DFT results

## 2H-WSe2 (P63/mmc) with Sb on 6.25% of the Se sites (2.0×10²¹ cm⁻³), bulk layered crystal, periodic array of neutral dopants, at the undoped r2SCAN+rVV10 lattice, no spin-orbit coupling
r2SCAN on r2SCAN+rVV10 geometries results
remark: not checked against measurements
share of the conduction band edge on Sb: 3.1 %
spin splitting of the conduction band edge (minority minus majority): 0.029 eV